First-principles data

tetragonal CaAu₂F₁₂ [P4̄m2]; r²SCAN+rVV10 (remark: has imaginary modes; without LO-TO splitting); top zone-centre optical mode: 657 cm⁻¹
monoclinic HfSnSi₂O₇ [C2], holes in the valence band; r²SCAN + SOC; (S²σ/τ)_max at room temperature: 13 ×10¹⁰ W/(m K² s); (S²σ/τ)_max at T = 600 K: 26 ×10¹⁰ W/(m K² s); (S²σ/τ)_max at T = 900 K: 29 ×10¹⁰ W/(m K² s)
cubic NaSbO₃ [Fd3̄m]; DFT-r2SCAN; static k value: 10.0
PbB2O3F2 [P31m], electrons; r²SCAN + SOC; S (900 K, doping 1e+18 cm⁻³): -813 μV K⁻¹; S (900 K, doping 1e+19 cm⁻³): -614 μV K⁻¹; S (900 K, doping 1e+20 cm⁻³): -416 μV K⁻¹; S (900 K, doping 1e+21 cm⁻³): -220 μV K⁻¹
scheelite-type CaWO₄; DFT-r2SCAN; static k value: 10.3; vs experimental value: static permittivity = 10 (ceramic, microwave frequency)
half-Heusler TiIrAs; DFT-r2SCAN; k²_max (thickness-shear mode): 0.9 %; largest effective e_31 of a substrate-clamped film: 0.45 C/m²; largest piezoelectric energy harvesting (PEH) figure of merit: 0.94 GPa
MgMnN2 [R-3m]; DFT-r2SCAN; rms displacement of Mg along c at 298 K: 0.063 angstrom; r.m.s. amplitude of thermal vibration of Mg transverse to the c-axis at T = 298 K: 0.062 angstrom; rms displacement of Mn along c at 298 K: 0.050 angstrom; r.m.s. amplitude of thermal vibration of Mn transverse to the c-axis at T = 298 K: 0.052 angstrom; rms displacement of N along c at 298 K: 0.058 angstrom; r.m.s. amplitude of thermal vibration of N transverse to the c-axis at T = 298 K: 0.058 angstrom
Ni3Sn4 [C2/m]; DFT-r2SCAN; room-temperature resistivity: 13.0 uOhm cm; vs experimental value: resistivity = 28.5 μΩ cm (293 K)
monoclinic K₂ZrGe₂O₇ [C2/c], conduction electrons; HSE06 + SOC; S (900 K, doping 1e+18 cm⁻³): -550 μV K⁻¹; S (900 K, doping 1e+19 cm⁻³): -354 μV K⁻¹; S (900 K, doping 1e+20 cm⁻³): -173 μV K⁻¹; S (900 K, doping 1e+21 cm⁻³): -71 μV K⁻¹
rhombohedral Zn₂InSbO₆ [R3]; DFT-r2SCAN; calculated bandgap: 1.94 eV
Ti₄GaC₃ MAX phase; DFT-r2SCAN; formation energy: -0.94 eV per atom
tetragonal Ba₃Ga₂O₆ [I4/mmm]; r²SCAN + SOC; undoped electrical conductivity over relaxation time at 900 K: 0.0016 ×10¹⁸ per Ω m s
rhombohedral Sr₆CdSn(BO₃)₆ [R3̄]; DFT-r2SCAN; position of the strongest infrared absorption band: 1175 cm⁻¹; intensity of the strongest IR band: 6769 km/mol; sum of IR intensities: 22729 km/mol; highest polar longitudinal optical phonon frequency: 1367 cm⁻¹
trigonal BiB₂O₄(OH) [P3₁]; DFT-r2SCAN (remark: signs depend on the cell's orientation); r33^ion: -6.64 pm/V; r13^ion: -4.94 pm/V; r22^ion: 1.49 pm/V; r51^ion: -1.09 pm/V; r11^ion: -0.71 pm/V; r41^ion: 0.87 pm/V
trigonal AgCuGeF₆ [P3̄1c]; DFT-r2SCAN (remark: has imaginary modes); largest imaginary phonon frequency: -45 cm⁻¹
Sc5Bi4Te [I4/m]; DFT-r2SCAN; plasma frequency along the a axis: 3.0 eV; c-axis plasma frequency: 3.0 eV
trigonal Y₆FeSi₂S₁₄ [P3]; r²SCAN and HSE06; k²_max (thickness-shear mode): 28.1 %; largest effective e_31 of a substrate-clamped film: 2.00 C/m²; largest piezoelectric energy harvesting (PEH) figure of merit: 17.8 GPa
Ba2Sr(AsO4)2 [R-3m], electrons; r²SCAN + SOC; (S²σ/τ)_max at room temperature: 2.7 ×10¹⁰ W/(m K² s); (S²σ/τ)_max at T = 600 K: 7.4 ×10¹⁰ W/(m K² s); (S²σ/τ)_max at T = 900 K: 13 ×10¹⁰ W/(m K² s)
orthorhombic Ba₂MgSnS₅ [Cmc2₁]; r²SCAN and r²SCAN+rVV10; electronic dielectric constant: 5.48; ionic dielectric constant ε_ion: 6.95; refraction index: 2.34; optical birefringence: 0.084; R (below E_g): 0.161; electronic polarizability α_e: 33.3 Å³ per formula unit
Sr3Te2S [P-3m1], at 300 K; r²SCAN+rVV10; frequency ω at which the normalized cumulative κ_L reaches 50%: 53 cm⁻¹; frequency ω at which the normalized cumulative κ_L reaches 90%: 107 cm⁻¹
rhombohedral Sr₂NI [R3̄m], holes in the valence band; HSE06 + SOC (remark: The holes are so heavy that they may hop rather than move in bands, which the calculation assumes); S (300 K, doping 1e+18 cm⁻³): 838 μV K⁻¹; S (300 K, doping 1e+19 cm⁻³): 640 μV K⁻¹; S (300 K, doping 1e+20 cm⁻³): 441 μV K⁻¹; S (300 K, doping 1e+21 cm⁻³): 242 μV K⁻¹
hexagonal Ca₂PtGe₃ [P6/mmm]; DFT-r2SCAN; percentage change in lattice constant a for a volume change of 1%: 0.18; Δc/c (%) per 1% ΔV/V: 0.63
rhombohedral ScAlCO [R3̄m], conduction electrons; HSE06 + SOC; S (600 K, doping 1e+18 cm⁻³): -646 μV K⁻¹; S (600 K, doping 1e+19 cm⁻³): -448 μV K⁻¹; S (600 K, doping 1e+20 cm⁻³): -253 μV K⁻¹; S (600 K, doping 1e+21 cm⁻³): -78 μV K⁻¹
CaAuSb [P63/mmc], electrons; r²SCAN + SOC (remark: The undoped crystal's own electrons and holes change the coefficient by 10 μV/K or more up to 10²⁰ per cm³ at 300 K, up to 10²⁰ at 600 K and up to 10²¹ at 900 K, and the second set's often at heavier doping and lower temperature too. Those values, of which some even have their sign reversed, hang on the overlap, and on giving electrons and holes the same relaxation time. r2SCAN can close a real gap); S (900 K, doping 1e+18 cm⁻³): -13 μV K⁻¹; S (900 K, doping 1e+19 cm⁻³): -16 μV K⁻¹; S (900 K, doping 1e+20 cm⁻³): -41 μV K⁻¹; S (900 K, doping 1e+21 cm⁻³): -105 μV K⁻¹